Calculated properties

HfO2 in Pca21, C on O's site next to Y on Hf's site, charge 0, spin 1/2, on the O site with 4 Hf at a mean 2.18 Å, about C1 symmetry, nucleus: Hf with 7 O at 1.99 to 2.26 Å, 4.54 Å from the atom with the most spin by PBEsol on HSE06 geometries (remark: the electron may be partly the host's own; the isotropic part lacks core polarization) => isotropic component of the ¹⁷⁷Hf hyperfine tensor 11.0 MHz, ¹⁷⁷Hf anisotropic hyperfine parameter b (A∥ = a + 2b) 1.09 MHz